Simulation summary

rhombohedral Na8OI3Br3 (R-3m, #166) by r2SCAN+rVV10 → volume per atom 29.2 Å3/atom